Calculated properties

According to r2SCAN on HSE06 geometries, an interstitial rhodium atom in 4H-carborundum (4H polytype, charge +1, spin 1, about C3v symmetry, nucleus: C with 4 Si at 1.85 to 2.04 Å and 1 Rh at 2.19 Å, 2.19 Å from the atom with the most spin, mean of 3 alike) (remark: the ground state is unsure; in a test radical the isotropic part was over 25% off the all-electron value) has an A_iso(¹³C) of 16.8 MHz and a ¹³C anisotropic hyperfine parameter b (A∥ = a + 2b) of 3.01 MHz.
According to rev-vdW-DF2, the reaction Pt(CH3)3(Cp)* + O* → Pt(cyclo[CCHCHCHCH])(CH3)3* + OH* on Pt(111) has a d_TS(C-H), breaking bond of 1.31 Å, a hydrogen-oxygen distance in the activated complex (bond being formed) of 1.37 Å, a ν_imag of the transition state (magnitude, slab frozen) of 998 1/cm, a q_ads(TS), net Bader charge of -0.31 e and a zero-point energy contribution to the forward activation barrier of -0.09 eV.
At the ωB97X-D3(BJ) level, the gas-phase oxidative addition Ru(Me-amd)2(CO) + HI → RuH(Me-amd)2I(CO) (Me-amd: N,N'-dimethylacetamidinate) (remark: the path may end in a higher isomer of the product) shows a reaction entropy ΔS_r (298 K, 1 bar) of -171.8 J/(mol K) and a ΔZPE of reaction of 16.9 kJ mol⁻¹.
According to B3LYP-D4/C-PCM with no outer waters, aqueous [Ir(C3H4N2)(H2O)5]³⁺ (octahedral, singlet, ligand bound by 1 ring N, protonated at ring N; ligand, in any protonation state: pyrazole) has a max. harmonic vib. freq. of 3767 1/cm.
According to PBE0-D3(BJ)/SMD//B3LYP-D4, the aqueous cleavage of the Si-O bond of SiF-O at a corner of the cube Si8O12, whose other corners bear H (a cluster model of SiO2) by water (pure water, 3 explicit water molecules added, via the associative pathway) (remark: this method missed its lab check; the change with temperature is unreliable) has a log10(k_Eyring/s⁻¹) per bond at 80 °C in pure water of 1.7 and a log10(k_Eyring/s⁻¹) per bond at 160 °C in pure water of 2.4.
According to harmonic transition-state theory on r2SCAN+rVV10//rev-vdW-DF2, the reaction HfH(NH2)(Cp)* → Hf(NH2)(Cp)* + H* on Hf/N-terminated HfN(100) (remark: the same calculation in rev-vdW-DF2 missed its lab check on barriers) has a decadic logarithm of the forward rate coefficient in s⁻¹ at 200 °C of 2.8, a decadic logarithm of the forward rate coefficient in s⁻¹ at 300 °C of 4.6, a decadic logarithm of the forward rate coefficient in s⁻¹ at 400 °C of 5.9 and a log10 of the reverse rate constant in s⁻¹ at 300 °C, per site at unit coverages of 8.5.
According to HSE06, O_i near the a-HfO₂/a-InGaZnO₄ interface (3.2 Å into the amorphous HfO2 from interface 2, bonded to 1 Hf + 1 O at charge +2, bonded to 1 Ga + 2 In + 1 Zn at charge -2) (remark: one site in one model; the defect moves or rebonds away from this site; not converged with the cell's size; its depth differs with its charge; this method missed its lab check) has a disproportionation energy U_eff for 2 D^q → D^(q+1) + D^(q−1), q = +1 of -1.00 eV and a disproportionation energy U_eff for 2 D^q → D^(q+1) + D^(q−1), q = -1 of -1.90 eV.
At the rev-vdW-DF2 level, the band of the C-H stretch of CH2 bonded to Al and C (the lower in wavenumber of 2 such; one mode per cell) at the reacting site after the step O-H* + AlEt3 → O-AlEt2* + C2H6 on hydroxylated monoclinic HfO2(-111), with 2.3 terminal OH and 2.3 bridging OH per nm² (1.3 nm² cell) (remark: such values missed their lab check in r2SCAN+rVV10; the product may have lower forms) shows a band position (harmonic approximation) of 2824 1/cm.
At the r2SCAN level, tetragonal pentamolybdenum trisilicide (space group #140) (W₅Si₃-type crystal, [1-11] shear loading on (110), cell otherwise free to relax) shows a min. optical phonon freq. (Γ point, 21% shear strain, imaginary if < 0) of 2.20 THz.
According to r2SCAN, an O atom (bonded to 1 In and 2 Ga; 2.89 Å from the defect) at an O vacancy (charge 0; the missing O was bonded to 3 Ga; nearest metals Ga at 1.4 Å, Ga at 1.6 Å, Ga at 2.8 Å, Ga at 3.2 Å and Ga at 3.4 Å) in amorphous In-Ga oxide (In:Ga = 1:5) (remark: not checked against measurements; a learned potential made the glass; with the core hole its sign may differ) has an initial-state O 1s core-level binding energy shift relative to the O average in the defect-free film of -0.60 eV and an initial-state O 1s core-level binding energy shift relative to the same atom in the defect-free structure of -0.18 eV.
According to PBEsol, a 2-atom Zn cluster on bare TaC(100) (lowest form found, unreacted with the surface) (remark: the same calculation in r2SCAN+rVV10 missed its lab check) has a −E_form per atom of the adsorbed cluster, relative to isolated adatoms (positive = stable) of 0.30 eV, a dissociation energy for loss of one atom as an isolated adatom of 0.61 eV, a ΔE per atom relative to bulk metal of 0.62 eV and an energy released per atom on forming the adsorbed cluster from free gas-phase atoms (positive if exothermic) of 0.96 eV.
According to HSE06, F on O's site next to a vacancy of O in rutile GeO2 (space group P42/mnm) (charge 0, spin 1/2, about C2v symmetry, nucleus: F with 1 Ge at 1.82 Å, part of the defect, 2.18 Å from the atom with the most spin) (remark: in a test radical the isotropic part was over 25% off the all-electron value) has a ¹⁹F isotropic hyperfine interaction A_iso of -23.3 MHz and an axial component b of the fluorine-19 hyperfine interaction (A∥ = a_iso + 2b) of 57.6 MHz.
At the transition-state theory on r2SCAN+rVV10 level, the etch step (*O)2Si(OH)2 + H2O(g) → (*O)Si(OH)3 + *OH (H2O breaking the Si-O back bond; once the site has reacted with 1 H2O) on (10-10) face of α-quartz SiO₂ carrying 7.6 vicinal silanol groups per nm² (1.31 nm² slab model) (remark: this method missed its lab check on barriers; a higher saddle may lie on the way) shows a log10(r/s⁻¹) for barrier crossing per vacant site from the gas at 1 Torr and 25 °C of -16.4, a log10(r/s⁻¹) for barrier crossing per vacant site from the gas at 1 Torr and 250 °C of -8.7, a log10(r/s⁻¹) for barrier crossing per vacant site from the gas at 1 Torr and 600 °C of -4.5, a log₁₀[k(25 °C)/s⁻¹] for reaction from the adsorbed complex of -15.9, a log₁₀[k(250 °C)/s⁻¹] for reaction from the adsorbed complex of -3.8 and a log₁₀[k(600 °C)/s⁻¹] for reaction from the adsorbed complex of 2.5.
According to rev-vdW-DF2, dissociation of adsorbed AlCl₃ into AlCl₂* and Cl* on the Al/Rh-terminated (110) surface of RhAl at a Cl precoverage of 5.9 nm⁻² (lateral cell area: 1.01 nm²) (remark: the saddle has no imaginary mode on a rigid slab; the layer rearranges into a higher form than its reference, and a lower one may exist) has a d_TS(Al-Cl), breaking bond of 3.21 Å, a q_ads(TS), net Bader charge of -0.18 e and a zero-point energy contribution to the forward activation barrier of -0.02 eV.
At the r2SCAN level, a nickel atom occupying a magnesium lattice site in rock-salt magnesium monoxide (energetically preferred configuration in each charge state) (remark: the supercell may bias an open shell's anisotropy; not checked against measurements) shows a lowest principal value of the force dipole tensor at defect charge q = +1, Fermi level at the top of the valence band (positive when it dilates the crystal) of -3.1 eV, a middle eigenvalue of the elastic dipole tensor, charge state +1, E_F at the valence band maximum (positive for lattice expansion) of -3.1 eV and a P_1 in the +1 charge state for E_F = E_v (elastic dipole principal values ordered P_1 ≥ P_2 ≥ P_3, positive for dilatation of the crystal) of 0.9 eV.
At the r2SCAN level, (111) cleavage through a layer of substitutional Sn on Cu sites in cubic copper (space group #225) (Sn areal density 6.03 nm⁻², i.e. 1 per 3 in-plane primitive cells, uncharged cell, interlayer spacing 2.06 Å at the cut) (remark: this method missed its lab check) shows an E_seg per Sn atom (bulk → relaxed cleavage surface, negative values weaken cohesion) of -1.51 eV and a relative change in relaxed work of separation with respect to the pure crystal of -46.4 %.
At the ωB97M-V//ωB97X-D3(BJ) level, the gas-phase ligand exchange Ti(CH3)Cl3 + Al(C2H5)3 → Ti(C2H5)(CH3)Cl2 + Al(C2H5)2Cl (remark: not checked against measurements; DFT didn't confirm the whole path; a lower saddle may exist) shows an enthalpy change at 298 K from the separated reactants to the singlet activated complex of step 1 of 2 of -26.2 kJ mol⁻¹.
At the rev-vdW-DF2 level, SiH3 adsorbed on Ni-terminated δ-Ni2Si(100) (axes b < a < c) precovered with 2.9 PF3 per nm² (1.05 nm² cell) (remark: this method missed its lab check on clean surfaces; the layer rearranges into a higher form than its reference, and a lower one may exist) shows a formation energy relative to SiH₄(g) and H₂(g) of -1.59 eV and an E_ads − E_ads(clean surface), positive if weaker of 0.28 eV.
According to r2SCAN, I bound to the Si vacancy in cubic cobalt monosilicide (space group #198) (I coordinated by 7 Co and 6 Si) (remark: not checked against measurements; the small cell strains the interstitial, raising its energy) has a binding energy E_b between the vacancy and the I interstitial (zero-point vibrations omitted, positive if binding is favourable) of 8.62 eV and a ZPE-corrected binding energy of interstitial iodine to the vacancy (positive for attraction) of 8.62 eV.
According to r2SCAN+rVV10, tetragonal (P42/nmc) Hf₀.₅Zr₀.₅O₂ co-doped with 12.5 at.% Sc and 6.25 at.% Mo (cation basis) (relaxed lattice parameters and positions (zero stress), one Hf₁₃Zr₁₃Sc₄Mo₂O₆₄ SQS, no configurational averaging) has a mean atomic charge of Sc from Bader analysis of 2.14 e, a mean atomic charge of Hf from Bader analysis of 2.74 e, a mean atomic charge of Zr from Bader analysis of 2.70 e, a mean atomic charge of Mo from Bader analysis of 2.84 e and a mean atomic charge of O from Bader analysis of -1.33 e.
At the LAK ΔSCF on r2SCAN geometries level, an O atom (bonded to 1 Al at 1.93 Å, 2 Hf at 2.10 to 2.16 Å and 1 Mo at 2.33 Å; bonded to the added Al; 1.6 Å into the monoclinic HfO2(010) from the electrode's outer plane) at Al on Mo's site (in the electrode's outer plane) in a stack of m-HfO₂(010) between Mo(110) electrodes (remark: atoms' shifts narrowly missed their lab check; one small model of the interface) shows an E_B(O 1s, with defect) − E_B(O 1s, same atom without defect) of 0.24 eV.
At the r2SCAN+rVV10//rev-vdW-DF2 level, AlH2(N(CH3)2) adsorbed on Al/Ru-terminated RuAl(110) (remark: the same calculation in rev-vdW-DF2 missed its lab check; the slab's lower magnetic state isn't used) shows an adsorption energy (negative values indicate binding) of -4.32 eV and a formation energy relative to Al(s), CH₄(g), NH₃(g) and H₂(g) of -1.57 eV.
At the r2SCAN+rVV10 level, the reaction Ga-O + CH3OH → Ga-OCH3 + H-O of one molecule with one Ga-O bond in amorphous InGaZnO4 (at one 1.86 Å bond picked as typical, with the attacked Ga bonded to 5 O, and the leaving O to 2 Ga, 1 In and 1 Zn at angles of 91°, 100° and 158° to the bond) (remark: a learned potential made the glass; the attacked bond doesn't fully break) shows a theoretical zone-centre energy gap of the cell at the reaction's saddle point of 1.15 eV and a theoretical cell bandgap at the Γ point after the reaction of 1.09 eV.
According to PBEsol on HSE06 geometries, a rhenium atom occupying a titanium lattice site in antiferrodistortive strontium titanium trioxide (charge +1, spin 1, about C1 symmetry, nucleus: Ti with 6 O at 1.90 to 2.00 Å, 3.91 Å from the atom with the most spin) (remark: hardly checked against measurements for such a metal; some of the distortion may be the host's own) has an isotropic part of the ⁴⁷Ti hyperfine tensor of 2.16 MHz and an A_dip(⁴⁷Ti) (A∥ = A_iso + 2A_dip) of -0.32 MHz.